Calculated properties

According to r²SCAN on HSE06 geometries, a pair made of a C interstitial defect and substitutional C (C_i–C_Si) in silicon (charge -1, spin 1/2, about C2v symmetry, nucleus: Si with 4 Si at 2.34 to 2.36 Å, 3.43 Å from the atom with the most spin, mean of 4 alike) (remark: the isotropic part lacks core polarization) has an isotropic hyperfine constant a(²⁹Si) of -33.3 MHz and an anisotropic ²⁹Si hyperfine constant b (A∥ = a + 2b) of -3.29 MHz.